{"formula": "polar orthorhombic ZrO2 (space group 29) with cation-site Nd at 6.25% and compensating O vacancies on 1.56% of the O sublattice", "case": "(001) film at +2% biaxial strain, one quasi-random Zr30Nd2O63 cell, single domain, axis 1 the long one and 3 along the polarization as counted from fluorite", "xc": "LDA", "remark": "not checked against measurements", "elastic modulus C44 [GPa]": 77, "elastic modulus C55 [GPa]": 67, "elastic modulus C66 [GPa]": 95}
{"formula": "polar orthorhombic (Pca21) ZrO2 with Ti on 12.5% of the cation sites", "case": "(001) film at -2% biaxial strain, one quasi-random Zr28Ti4O64 cell, single domain, axis 1 the long one and 3 along the polarization as counted from fluorite", "xc": "r2SCAN+rVV10", "remark": "not checked against measurements", "elastic modulus C44 [GPa]": 87, "elastic modulus C55 [GPa]": 94, "elastic modulus C66 [GPa]": 140}
{"formula": "polar orthorhombic HfO2 (space group 29) with cation-site Al at 12.5% and compensating O vacancies on 3.12% of the O sublattice", "case": "(001) film at +2% biaxial strain, one quasi-random Hf28Al4O62 cell, single domain, axis 1 the long one and 3 along the polarization as counted from fluorite", "xc": "LDA", "remark": "not checked against measurements; a more distorted form of the stress-free polar phase is lower", "elastic modulus C44 [GPa]": 80, "elastic modulus C55 [GPa]": 40, "elastic modulus C66 [GPa]": 83}
{"formula": "ferroelectric ZrO2 (space group Pca2_1) with yttrium on 12.5% of the cation sites filling contiguous a-normal cation layers in succession and compensated by vacancies on 3.12% of the oxygen sites", "case": "stress-free, Zr28Y4O62 cell, single domain, axis 1 the long one and 3 along the polarization as counted from fluorite", "xc": "LDA", "remark": "not checked against measurements; the polar phase is strongly distorted", "elastic modulus C44 [GPa]": 71, "elastic modulus C55 [GPa]": 68, "elastic modulus C66 [GPa]": 90}
{"formula": "polar orthorhombic ZrO2 (space group 29) with cation-site K at 6.25% and compensating O vacancies on 4.69% of the O sublattice", "case": "stress-free, one quasi-random Zr30K2O61 cell, single domain, axis 1 the long one and 3 along the polarization as counted from fluorite", "xc": "r2SCAN+rVV10", "remark": "not checked against measurements; a more distorted form of the stress-free polar phase is lower", "elastic modulus C44 [GPa]": 76, "elastic modulus C55 [GPa]": 75, "elastic modulus C66 [GPa]": 98}
{"formula": "Pca21-phase HfO2 with tin on 3.12% of its cation sites and charge-uncompensated vacancies on 3.12% of its O sites", "case": "stress-free, one quasi-random Hf31SnO62 cell, single domain, axis 1 the long one and 3 along the polarization as counted from fluorite", "xc": "LDA", "remark": "not checked against measurements", "elastic modulus C44 [GPa]": 90, "elastic modulus C55 [GPa]": 95, "elastic modulus C66 [GPa]": 126}
{"formula": "polar orthorhombic (Pca21) ZrO2 with Sn on 3.12% of the cation sites and uncompensated vacancies on 3.12% of the O sites", "case": "stress-free, one quasi-random Zr31SnO62 cell, single domain, axis 1 the long one and 3 along the polarization as counted from fluorite", "xc": "r²SCAN", "remark": "not checked against measurements", "elastic modulus C44 [GPa]": 80, "elastic modulus C55 [GPa]": 75, "elastic modulus C66 [GPa]": 104}
{"formula": "polar orthorhombic (Pca21) ZrO2 with Y on 12.5% of the cation sites, Ce on 6.25% of the cation sites and compensating vacancies on 3.12% of the O sites", "case": "stress-free, one quasi-random Zr26Y4Ce2O62 cell, single domain, axis 1 the long one and 3 along the polarization as counted from fluorite", "xc": "r2SCAN+rVV10", "remark": "not checked against measurements; the polar phase is strongly distorted", "elastic modulus C44 [GPa]": 62, "elastic modulus C55 [GPa]": 65, "elastic modulus C66 [GPa]": 81}